Simulation summary

crystal & system & method & remark & oxygen-17 quadrupole coupling constant (QCC) [MHz] \\
\hline
monoclinic hafnium oxide & Mg–C complex (Mg$_{\mathrm{Hf}}$–C$_{\mathrm{O}}$), charge 0, spin 1, on the O site with 3 Hf at a mean 2.08 Å, about C1 symmetry, nucleus: O with 3 Hf at 2.02 to 2.11 Å, 2.73 Å from the atom with the most spin & PBEsol on HSE06 geometries & the ground state is unsure; the sign means little, as η is near 1 & -0.60 \\